Computed values

Compound & Symmetry & Theory & Remark & ΔE_mix vs. Im-3m Au and Im-3m In [meV per atom] \\
\hline
AuIn & Pm-3m, no. 221 & PBEsol+SOC & doubtful: it includes the strain energy of another functional's geometry & -108.9 \\